Calculated properties

TiNbC2 (R-3m) by PBE => density of states within about 0.2 eV of the Fermi level 0.316 states/eV per atom, mean Fermi velocity 6.150 10⁵ m/s
NbWS4 (#187), neutral missing Nb atom, 24-atom supercell, elemental reference states by PET-MAD-S 1.6 (machine-learned potential) (remark: doubtful: it includes the strain energy of another functional's geometry) => formation energy 5.90 eV
TaNb3AsP3 (#8) by LAK => density of states within about 0.4 eV of the Fermi level 0.201 states/eV per atom
TiMoTe4 (P-6m2), Sb substituting for Te (next to 3 Mo), under +1.5% of biaxial strain in the (0001) plane, 6.25% Sb by rev-vdW-DF2 => density of states within about 0.4 eV of the Fermi level 0.558 states/eV per atom
ScInSb2Te6, neutral In-on-Sb antisite (site 1 of 2) in a sheet, 20-atom cell by PBEsol (remark: doubtful) => electron affinity 4.80 eV
TiMo3Te8 (#6) by LDA => density of states within about 0.4 eV of the Fermi level 0.445 states/eV per atom
CaPd2Si2 (I4/mmm), neutral Si vacancy, 25-atom cell by PBEsol => mean outward shift of the defect site's first shell of neighbours 0.058 Å, largest shift of a host atom 0.123 Å
cubic perovskite barium zirconate, neutral missing Ba atom, 40-atom supercell by HSE06 => calculated widest gap near the Fermi level 4.087 eV, calculated gap between filled and empty levels 0.000 eV, largest spin moment on one atom 0.116 μB; vs experimental value: undoped BaZrO3 (cubic perovskite, Pm-3m): band gap 5.3 eV
Ga2AlPAs2 (#5) by PBEsol => lattice constant a 5.595 Å, lattice constant b 16.77 Å, lattice constant c 5.594 Å, density 4.394 g/cm³, mean distance to the nearest neighbour 2.396 Å, β of the conventional cell 90.00 °
Zr8S12Te3Se, 2D form by PBE (remark: doubtful) => work function 5.12 eV
CuO (P42/mmc), (101) surface, 7.7 Å film by LDA => density of states within about 0.2 eV of the Fermi level 0.661 states/eV per atom
SiGe (P3m1), neutral Si vacancy (site 2 of 6), 48-atom cell by LDA (remark: doubtful: the moment doesn't fit the electron count, so bands are partly filled on this k-mesh) => net spin moment of the cell 0.636 μB, largest spin moment on one atom 0.049 μB
AlBN2 (P3m1), (11-20) surface, 10.0 Å film by PBE (remark: doubtful: it includes the strain energy of another functional's geometry) => surface energy 0.81 J/m2
FeCr2S4 (I41/amd), Co substituting for Cr, 1 in 8 by r2SCAN (remark: doubtful: it includes the strain energy of another functional's geometry) => substitution energy 1.60 eV
B20-type manganese monogermanide, (001) face, 9.4 Å thick film by PBEsol => mean distance to the nearest neighbour 2.412 Å, distance between the film's outermost nuclei 7.976 Å, shortest distance between two atoms 2.377 Å
SnGeO4 (#65), (010) face, 13.3 Å thick film by PBE+D3 => surface energy 1.19 J/m2